(0001)-oriented CaRu₂O₆ surface [P3̄1m], terminated by a half-occupied layer of Ca over 3 O, from the bulk band edges by r2SCAN → ionization energy 6.6 eV
Ba3P2 [Ia-3], (332) surface, ending in Ba over Ba, half a plane of P, Ba2P2, Ba3P2 (out of Ba5P2) and Ba, from the bulk band edges by HSE06 → ionization energy 2.9 eV
(001)-oriented Ba₂P₇Br surface [P2₁/m], terminated by P over P and Ba, from the bulk band edges by HSE06 → ionization energy 4.8 eV
CdZnSe2 [I-42d], (101) surface, ending in half a plane of Se over Zn, from the bulk band edges by HSE06 → ionization energy 6.8 eV
(130)-oriented CaTi₂O₄ surface [Cmcm], terminated by CaO over 2 O, from the bulk band edges by r2SCAN+U → ionization energy 2.5 eV
(110)-oriented chalcopyrite CuAlSe₂ surface, terminated by CuAlSe₂ over CuAlSe₂, from the bulk band edges by HSE06 → ionization energy 6.0 eV
chalcopyrite AgInSe2 [I-42d], (101) surface, ending in Se over In, Se and In, from the bulk band edges by HSE06 → ionization energy 6.0 eV
(100)-oriented CaBiCuS₃ surface [P2₁/m], terminated by Cu over S, from the bulk band edges by r2SCAN → ionization energy 4.5 eV
Y3Si2O8Cl [Pnma], (010) surface, ending in half a plane of YCl over O, from the bulk band edges by r2SCAN → ionization energy 6.3 eV
(112̄0)-oriented KIrF₆ surface [R3̄], terminated by F over F, F and KIr, from the bulk band edges by r2SCAN → ionization energy 7.5 eV
GdO2 [C2/m], (11-1) surface, ending in O over O and Gd, from the bulk band edges by r2SCAN → ionization energy 5.7 eV
(100)-oriented FeIn(AsO₄)₂ surface [I4̄m2], terminated by 2 O over FeInAs₂O₄, from the bulk band edges by HSE06 → ionization energy 9.3 eV
(110)-oriented KNH₂ surface [P2₁/m], terminated by H over H and KN, from the bulk band edges by HSE06 → ionization energy 3.7 eV
Sr3HfTi2O9 [P-3m1], (10-10) surface, ending in half a plane of O over SrTiO, 2 O and SrHfO, from the bulk band edges by r2SCAN → ionization energy 6.7 eV
(001)-oriented SrAg₂MnV₂O₈ surface [C2/c], terminated by a half-occupied layer of SrO₂ over V, from the bulk band edges by r2SCAN+U → ionization energy 4.7 eV
(110)-oriented C₁₄H₁₆CuN₆S₂ surface [Cmc2₁], terminated by H over H (out of H₂S), C, 2 H, N, HS (out of H₂S) and 2 C, from the bulk band edges by HSE06 → ionization energy 5.8 eV